DFT results

formula  symmetry  system  method  calculated bandgap [eV]
orthorhombic Na2NiS2  Ibam  -  HSE06 hybrid DFT  2.14
monoclinic RhIrSi2  P2_1/m  spin-restricted  r2SCAN meta-GGA  0.00
trigonal Mn2TeO6  P-31c  -  r2SCAN+rVV10  1.22
orthorhombic AgMgVF6  Imma  -  HSE06 hybrid DFT  3.36
rhombohedral ordered YMg0.5Zn1.5  R-3m  -  r2SCAN meta-GGA  0.00
monoclinic Ba2GeSe4  P2_1/m  -  G0W0 with spin-orbit coupling  2.89
K2TlAgF6  Fm-3m  -  HSE06 hybrid DFT  1.90
monoclinic CsNaCu6S4  C2/m  -  r2SCAN meta-GGA  0.76